GGA-PBEsol gives Au₂ZnSiS₄ (I4̄, no. 82) a volume of 19.9 Å³ per atom.
ωB97X predicts that Zn₂CdHgS₃Se (Amm2, no. 38) has a theoretical smallest direct gap of 6.036 eV.
SevenNet-l3i5+D3(BJ) (machine-learned potential) predicts that stannite-type Cu₂HgSnSe₄ (under uniaxial strain of +1.5% in the [110] direction) has an energy relative to the unstrained cell of 0.790 meV/atom and a uniaxial stress, positive in tension of 0.698 GPa.
B3LYP gives chalcopyrite AgInS2 (I-42d) a lowest optical phonon at the zone centre (negative if imaginary) of 41.86 cm⁻¹.
SCAN gives strontium silver zinc silicide (SrAgZnSi₂) (I4̄m2, no. 119) a volume of 19.3 Å³ per atom.
r²SCAN gives SnTaS₃Se (P3m1, no. 156) a density of states within about 0.2 eV of the Fermi level of 0.344 states/eV per atom.
MVS gives LiScPtSn (F-43m) a hole mass (harmonic mean over directions) of 0.333 m_e.
HSE predicts that MgZrRu4 (F-43m) (+3% biaxial strain in the (001) plane) has a lowest optical phonon at the zone centre (negative if imaginary) of -58.12 cm⁻¹.